| crystal | space group | theory | result |
|---|---|---|---|
| NaLi₂TaSSe₃ | Cm, #8 | r2SCAN | mean bond length at the Li site for 4-fold coordination 2.591 Å; mean bond length at the Na site for 4-fold coordination 2.931 Å |
| LiCuAl2SeTe3 | P1 | HSE06 | mean bond length at the Li site for 4-fold coordination 2.671 Å |
| LiAgCdSiSe₃Te | P1, #1 | HSE06 | mean bond length at the Li site for 4-fold coordination 2.585 Å |